{"compound": "O vacancy near the interface of monoclinic ZrO2(001) on amorphous SiO2", "system": "0.5 Å on the ZrO2 (monoclinic) side of interface 2, site bonded to 1 silicon and 2 zirconium atoms", "method": "TASK", "remark": "one site in one model; a metastable level in HSE06; the same calculation in HSE06 missed its lab check", "defect level (+1/0) measured from the valence band edge of monoclinic ZrO2 [eV]": 3.15}